Computed values

Task: estimate the MS2 result for CsRbSn2O3 (space group R-3m) (remark: doubtful: it includes the strain energy of another functional's geometry).
Answer: formation enthalpy -1.46 eV per atom

Q: What does HSE06 give for GaAlSb2 (space group Pmm2)?
A: The theoretical VBM–CBM gap is 1.26 eV.